Simulation summary

According to PW6B95-D3(BJ)//ωB97X-D3(BJ), the gas-phase reaction Hf(CH3CH(CH3)O)4 + SiH3OH → Hf(CH3CH(CH3)O)3(OSiH3) + CH3CH(CH3)OH (second reactant: a molecular model of a lone silanol, in its smallest model; surface modeled: silica) (remark: not checked against measurements) has a reaction enthalpy at 298 K of -25.1 kJ/mol.